- hexagonal Sr₂CuAsF₂ (P6₃/mmc, no. 194): mBJ theoretical E_g (mBJ) 1.53 eV
- cubic Li₃AuO (Pm3̄m, no. 221): DFT-HSE06 theoretical smallest direct band-gap energy E_g,dir 1.09 eV
- trigonal CaB₈O₆ (P3̄, no. 147), temperature: 300: Boltzmann equation in PET-MAD, on a structure that the potential relaxed and DFT didn't average phonon thermal conductivity at 300 K from Boltzmann transport with an ML potential 5.58 W m⁻¹ K⁻¹, highest principal lattice thermal conductivity at 300 K from the Peierls–Boltzmann equation with a machine-learned force field 6.52 W m⁻¹ K⁻¹, lowest principal lattice thermal conductivity (LTC) at 300 K from a phonon BTE calculation with a machine learning potential (MLP) 5.12 W m⁻¹ K⁻¹, ratio of maximum to minimum directional lattice thermal conductivity at 300 K from the Boltzmann transport equation with a machine learning interatomic potential 1.27, directionally averaged lattice thermal conductivity κ_L of the isotopically pure crystal at 300 K from the phonon BTE with an ML potential 5.72 W m⁻¹ K⁻¹, mean relative phonon linewidth at 300 K (BTE, machine-learning potential) 2.6 %
- hexagonal SrZrN₂ (P6₃/mmc, no. 194): DFT-r2SCAN (remark: without LO-TO splitting) highest optical phonon frequency at Γ 605 cm^-1
- monoclinic BiSnSe₂Br (C2/m, no. 12): r2SCAN+rVV10 net spin moment 0.00 μ_B/atom
- ZnAlSbSe (Pmn21): a fit to the RPA's screening (on r2SCAN's bands) inverse screening radius 1.16 Å⁻¹
- monoclinic Na₃Ca₂SbO₆ (C2/m, no. 12): DD-r2SCANH with spin-orbit coupling theoretical energy gap 6.30 eV
- orthorhombic LiZn₂BS₄ (Pmn2₁, no. 31): DFT-r2SCAN net spin moment 0.00 μ_B/atom